Calculated properties

Formula; Space group; Case; Functional; Result
Ca3Au4Ga4; Immm; (121) surface; RPBE; "ΔE_H (RPBE) -0.09 eV; DFT-RPBE OH adsorption energy -1.35 eV; energy of adsorption of H minus that of OH using the Hammer–Hansen–Nørskov revised PBE (RPBE) functional 1.26 eV"
Mg4Cu; I4/m; (110) surface; RPBE; ΔE_H (RPBE) 0.01 eV
TiN (titanium(III) nitride); -; (100) face; RPBE; "ΔE_H (RPBE) 0.40 eV; ΔE_N (RPBE) 1.32 eV; hydrogen adsorption energy minus nitrogen adsorption energy calculated with the RPBE functional -0.92 eV"
PaCu2Ga2 intermetallic; I4/mmm; (103) face, slab: large; RPBE; "ΔE_H (RPBE) -0.259 eV; DFT-RPBE CO adsorption energy -1.57 eV; energy of adsorption of H minus that of CO using the Hammer–Hansen–Nørskov revised PBE (RPBE) functional 1.31 eV"
ThNiSi (thorium nickel silicide); I41md; (112) face; RPBE; "ΔE_H (RPBE) -0.71 eV; ΔE_S (RPBE) -2.57 eV; hydrogen adsorption energy minus sulfur adsorption energy calculated with the RPBE functional 1.86 eV"
La2GeS; I41/amd; -; RPBE; ΔE_H (RPBE) 0.06 eV
CrPd5PtTe2; I4mm; (001) surface; RPBE; ΔE_H (RPBE) -0.14 eV
Hf4Bi3Te (hafnium bismuth telluride); Pmmn; (001) face; RPBE; "ΔE_H (RPBE) -0.45 eV; DFT-RPBE OH adsorption energy 0.63 eV; energy of adsorption of H minus that of OH using the Hammer–Hansen–Nørskov revised PBE (RPBE) functional -1.08 eV"
SrIr4Ge6; I-42m; (001) surface, slab: large; RPBE; "ΔE_H (RPBE) -0.57 eV; DFT-RPBE CO adsorption energy -1.57 eV; energy of adsorption of H minus that of CO using the Hammer–Hansen–Nørskov revised PBE (RPBE) functional 1.00 eV"
Sr3Mg16 intermetallic; P63/mmc; -; RPBE; ΔE_H (RPBE) -0.41 eV
ZrSi2; Cmcm; (021) surface; RPBE; "ΔE_H (RPBE) -0.45 eV; ΔE_Cl (RPBE) -1.26 eV; hydrogen adsorption energy minus chlorine adsorption energy calculated with the RPBE functional 0.81 eV"
LiFe6Ga6 intermetallic; Immm; (010) face; RPBE; "ΔE_H (RPBE) -0.72 eV; ΔE_N (RPBE) -0.62 eV; hydrogen adsorption energy minus nitrogen adsorption energy calculated with the RPBE functional -0.09 eV"